Calculated properties

1. ZrReSe4 [P-6m2], +1.6% uniaxial strain parallel to [11-20]: PBE+D3(BJ) volume 21.9 Å³ per atom
2. Ru3Ir [Imm2], ε_biax = +1.6% in the (100) plane: DFT-PBEsol volume 13.8 Å³ per atom
3. Al7P3As4 [C2], ε_biax = -2% in the (001) plane: SevenNet-l3i5 (machine-learned potential) volume 21.7 Å³ per atom
4. GeC3O8 [C2]: DFT-PBEsol volume 8.9 Å³ per atom
5. TiTaNb2N4 [P4/mmm]: SevenNet-0 (machine-learned potential) (remark: doubtful: it relaxed to a cell whose proportions differ from the given one's by over 8%) volume 11.0 Å³ per atom
6. Cd2SeTe [R3m]: CHGNet 0.3.0 (machine-learned potential) volume 32.8 Å³ per atom
7. SiGe [Imm2]: DFT (r2SCAN) volume 22.6 Å³ per atom
8. TiVSi4 [P2/c], -2% uniaxial strain parallel to [100]: CHGNet 0.3.0 (machine-learned potential) volume 13.4 Å³ per atom
9. TaNbC2 [P-6m2], P-6m2 order with 100% unlike pairs: DFT-PBE volume 13.2 Å³ per atom
10. Cd3Bi2S2Cl8 [C2/m]: PBE+D3(BJ) volume 26.0 Å³ per atom
11. Cd2ZnTe3 [I-4m2], -3% uniaxial strain parallel to [001]: DFT-PBEsol volume 31.8 Å³ per atom
12. Mg2TiGeO6 [R3]: DFT (LDA) volume 9.7 Å³ per atom